First-principles data

According to r²SCAN, Cd2Hg4S3Se3 (space group P3m1) (+3.6% biaxial strain in the (0001) plane) has a cell volume per atom of 28.7 Å³/atom.
At the rVV10 level, monoclinic C₂H₆Hg (space group P2₁/c, No. 14) (0.5 GPa) shows a cell volume per atom of 10.2 Å³/atom.